{"compound": "Mo(C₆H₆)₂* on Si-terminated Mo₃Si(110)", "method": "detailed balance with unit sticking on rev-vdW-DF2", "remark": "this method missed its lab check on binding energies", "log10 k_des(200 °C) in s⁻¹": 6.7, "log10 k_des(300 °C) in s⁻¹": 8.3, "log10 k_des(400 °C) in s⁻¹": 9.4}
{"compound": "the gas-phase ion-pair formation e⁻ + HfO2 → HfO⁺ + O⁻ + e⁻", "method": "B2GP-PLYP-D3(BJ)//ωB97X-D3(BJ)", "remark": "not checked against measurements", "thermochemical threshold at 0 K [eV]": 11.84}
{"compound": "Ta at the Σ5 (210)[001] symmetric tilt grain boundary in fcc Ir", "system": "1.21 solute atoms per nm²", "method": "GGA-PBEsol", "remark": "the same calculation in r2SCAN missed its lab check", "segregation energy at the most stable site, relative to the most stable site in bulk Ir (negative = bound) [eV]": -0.18}
{"compound": "N at the Σ13 (510)[001] symmetric tilt grain boundary in bcc Mo", "system": "1 solute atom per 0.76 nm²", "method": "r²SCAN", "remark": "only its sign was checked against measurements", "effect of solute on work of separation, per solute atom, Rice-Wang (positive = cohesion-enhancing, negative = embrittling), ground-state solute site on either fracture surface [eV]": -1.04, "solute-induced change in work of separation, with the solute at its most stable site on either fracture surface [J/m^2]": -0.22}
{"compound": "Cu(111): SiH₃OC(CF₃)(CHC(CF₃)(O))* -> SiH₂OC(CF₃)(CHC(CF₃)(O))* + H*", "method": "rev-vdW-DF2", "remark": "not checked against measurements", "Δ_rE for separately adsorbed species [eV]": -0.39}
{"compound": "amorphous SiO₂ with 4.1 OH per 100 Å² of surface", "system": "reaction MoOF4 → MoOF3* + F* (opening one of the surface's Si-O bonds), 10 Pa gas pressure, 1.45 nm² cell", "method": "transition-state theory on ωB97M-V//r2SCAN+rVV10", "remark": "r2SCAN+rVV10 missed its lab check on sticking probabilities; one patch of a glass that a learned potential made; the product can fall back, so it assumes a further step that takes 1 s; the slab has a lower form; with estimated vibrations", "log10 of the net rate per site in s⁻¹ at 150 °C, ignoring competing reactions": 1.7, "log10 of the net rate per site in s⁻¹ at 250 °C, ignoring competing reactions": 0.2, "log10 of the net rate per site in s⁻¹ at 350 °C, ignoring competing reactions": -2.0, "log10 of the net rate per site in s⁻¹ at 450 °C, ignoring competing reactions": -3.7}
{"compound": "gaseous AlOCl", "system": "name: chlorooxoaluminium", "method": "binary-encounter-Bethe (BEB) theory on Hartree-Fock orbitals with an ωB97M-V threshold", "remark": "not checked against measurements", "σ_ion (total, electron impact, 100 eV) [Å²]": 7.29, "σ_ion (total, electron impact, 200 eV) [Å²]": 5.77, "σ_ion (total, electron impact, 500 eV) [Å²]": 3.38, "σ_ion (total, electron impact, 1000 eV) [Å²]": 2.04}
{"compound": "Si(100)-p(2×2) (clean, buckled dimers)", "system": "Si atom (in ClH2Si; bonded to 2 H and Cl, and to Si of the surface) of reacted SiH2Cl2 (split into ClH2Si (on Si) and Cl (on Si)), θ = 0.85 nm⁻²", "method": "HSE06 ΔSCF on r2SCAN+rVV10 geometries", "remark": "not checked against measurements; other products may be lower", "Si 2p3/2 core-level shift (CLS) referenced to Si with 2 H and 2 Cl neighbors in the free SiH₂Cl₂ molecule [eV]": -2.83}
{"compound": "fluorinated (1̄11) facet of m-HfO₂ (θ_F = 18.3 nm⁻²)", "system": "C atom (bonded to 3 H and C) of intact adsorbed acetic acid, θ = 0.76 nm⁻²", "method": "r2SCAN on r2SCAN+rVV10 geometries", "remark": "the surface is metastable, as it has a lower form; a bond of the surface opens", "C Bader charge (ground state) [e]": -0.02, "final-state Bader charge of C, including the core-hole charge [e]": -1.12, "Bader electrons gained by the adsorbate upon core-hole creation (overestimates the charge transfer)": 0.09}
{"compound": "amorphous InGaZnO4 of low density (5.53 g/cm³)", "system": "O atom (neighbours Ga at 1.86 Å (which has 4 O), In at 2.20 Å (6 O), In at 2.22 Å (5 O), In at 2.29 Å (5 O)), defect-free, quenched sample 1, 1 eV broadening, energy scale calibrated to ZnO's measured peak", "method": "r2SCAN with half a core hole", "remark": "such values missed their lab check; a learned potential made the glass", "O K-edge XANES onset energy at σ = 0.25 Mb [eV]": 531.81, "absorption-weighted mean photon energy ⟨E⟩ at the O K edge from 528 to 548 eV [eV]": 538.83, "O K-edge XANES peak energy (peak 1 of 2) [eV]": 533.7, "position of the 2nd of 2 oxygen K-edge absorption peaks [eV]": 540.3}
{"compound": "gas-phase dissociative electron attachment e⁻ + SnMeCl → SnCl⁻ + CH3", "method": "CCSD(T)//ωB97X-D3(BJ)", "remark": "not checked against measurements", "thermochemical threshold at 0 K [eV]": 1.01}
{"compound": "amorphous In-Ga oxide (In:Ga = 1:1)", "system": "O atom (bonded to 2 In and 1 Ga at 1.82 to 2.15 Å) (the lower in coupling of 2 such), defect-free, quenched sample 1", "method": "LAK on r2SCAN geometries", "remark": "such values missed their lab check; a learned potential made the glass", "¹⁷O C_Q [MHz]": 4.57}
{"compound": "reaction HF* → F* + H* on Mo/Si-terminated tetragonal MoSi2(110)", "method": "r2SCAN+rVV10//rev-vdW-DF2", "remark": "not checked against measurements", "Δ_rE for separately adsorbed species [eV]": -0.89}
{"compound": "gas-phase reaction IrF3 → IrF2 + F", "method": "r2SCAN-D4//PBE0-D3(BJ)", "remark": "not checked against measurements", "bond dissociation enthalpy (BDE) at 298 K [kJ mol⁻¹]": 325.5}
{"compound": "gaseous RuCl3⁺", "system": "triplet, cation of: ruthenium trichloride", "method": "ωB97X-D3(BJ)", "mode 1 harmonic frequency (6 modes sorted low to high) [cm^-1]": 43, "mode 2 harmonic frequency (6 modes sorted low to high) [cm^-1]": 118, "mode 3 harmonic frequency (6 modes sorted low to high) [cm^-1]": 118, "mode 4 harmonic frequency (6 modes sorted low to high) [cm^-1]": 461, "mode 5 harmonic frequency (6 modes sorted low to high) [cm^-1]": 530, "mode 6 harmonic frequency (6 modes sorted low to high) [cm^-1]": 530}
{"compound": "the reaction CH3C(CH3)N* → CH3C(CH2)N* + H* on Si-terminated TaSi2(10-12)", "method": "harmonic transition-state theory on RPBE//rev-vdW-DF2", "remark": "the surface itself rearranges", "log10 of the reverse rate constant in s⁻¹ at 300 °C, per site at unit coverages": 5.3}
{"compound": "Ni adatom on a free-standing 1H-WSe₂ monolayer containing a single top-layer Se vacancy", "system": "landing site when arriving from above, periodic 80-atom sheet", "method": "HSE06+rVV10 on r2SCAN+rVV10 geometries", "highest occupied eigenvalue aligned to the electrostatic vacuum potential on the atom's side [eV]": -5.48, "absolute LUMO level on the vacuum scale, atom side [eV]": -3.83}
{"compound": "wurtzite GaN with substitutional Mg (2.08% of cations) and substitutional O (2.08% of anions)", "system": "relaxed lattice parameters and positions (zero stress), one Ga₄₇MgN₄₇O SQS, no configurational averaging", "method": "r2SCAN+rVV10", "effective number of nearest neighbors of Ga": 4.0, "mean bond length around Ga [Å]": 1.943, "effective number of nearest neighbors of Mg": 4.0, "mean bond length around Mg [Å]": 2.026, "effective number of nearest neighbors of N": 4.0, "mean bond length around N [Å]": 1.943}
{"compound": "gas-phase dissociative ionization e⁻ + GaF3(OMe2) → GaF3 + Me2O⁺ + 2 e⁻", "method": "B2GP-PLYP-D3(BJ)//ωB97X-D3(BJ)", "remark": "not checked against measurements", "thermochemical threshold at 0 K [eV]": 11.18}
{"compound": "one Cl atom filling a single Al vacancy 4.9 Å beneath the Al/Sc-terminated (111) facet of Al₃Sc", "method": "RPBE on rescaled rev-vdW-DF2 geometries", "remark": "the same calculation in rev-vdW-DF2 missed its lab check on pure metals", "substitution energy of Cl for Al (Cl referenced to gas-phase HCl minus ½ H₂, Al to solid Al) [eV]": 2.09}
{"compound": "B1 Pt2", "space_group": "P6₃/mmc", "system": "r²SCAN geometry", "method": "PBEsol + Boltzmann transport with a constant mean free path", "remark": "the same calculation in r2SCAN missed its lab check; the lattice has imaginary phonons at 295 K in one or more functionals", "apparent carrier conc. n_Hall at 295 K (from magnitude of avg. R_H) [×10²² cm⁻³]": 5.61, "carrier Hall mobility normalised to a mean free path of 1 nm at 295 K [cm² V⁻¹ s⁻¹]": 1.31}
{"compound": "bare TiN(100)", "system": "reaction MoCp2H2 → MoH2(C5H5)* + C5H5* (MoCp2H2 = bis(cyclopentadienyl)dihydridomolybdenum) at a full inhibitor layer of acetylacetone (enol) (bound by Hacac → C5H7O2* + ½ H2; 3.4 per nm²), 1.78 nm² cell, gas at 10 Pa", "method": "transition-state theory on rev-vdW-DF2//r2SCAN+rVV10", "remark": "not checked against measurements; a structure isn't fully relaxed; from a constrained structure, not a true saddle; with estimated vibrations", "E_a(from adsorbed state, 250 °C) in the Arrhenius rate law [eV]": 5.31, "log10[k(250 °C)/s⁻¹] for the adsorbed precursor state reacting": -38.8, "log10 of the reactive uptake coefficient at 250 °C": -52.2}
{"compound": "gas-phase reaction Mo(CO)5(OH2) → Mo(CO)5 + H2O", "method": "PBE0-D3(BJ)", "Mo-O bond length to the leaving ligand in the reactant [Å]": 2.359, "overall Wiberg-Mayer bond order between the leaving ligand and the rest of the complex": 0.19, "relaxed force constant of the breaking bond [N/m]": 72, "net charge on the dissociating ligand in the undissociated reactant from Bader analysis [e]": 0.05, "D_e to unrelaxed fragments [kJ mol⁻¹]": 82}
{"compound": "near-interface O vacancy with 2 N substituted for 2 O beside it, for amorphous HfO₂ on amorphous In₂O₃", "system": "at a depth of 0.6 Å in amorphous In₂O₃ from interface 1", "method": "HISS", "remark": "one site in one model; shallow levels aren't counted; the defect moves or rebonds away from this site; a nearby site is lower; a lower state of another sort isn't counted; includes a wider rearrangement of the stack", "most stable defect charge state with the Fermi energy at the amorphous In₂O₃ valence-band edge [e]": 4, "most stable charge state when E_F lies at the CBM of a-In₂O₃ [e]": 2}